Calculated properties

At the r²SCAN+rVV10 level, α-Li₃BN₂ shows a shear modulus of 53 GPa and a Young's modulus of 129 GPa.
At the r2SCAN meta-GGA level, Pd₂₃ZnSb₁₂Te₁₂ (R3) shows a shear modulus of 27 GPa and a Young's modulus of 75 GPa.
According to DFT (PBEsol), La11Au12Bi16Sb (P-4) has a shear modulus of 36 GPa and a Young's modulus of 93 GPa.
At the r2SCAN meta-GGA level, Ca₃Sn₂O₇ (Cmc2₁) shows a shear modulus of 71 GPa and a Young's modulus of 183 GPa.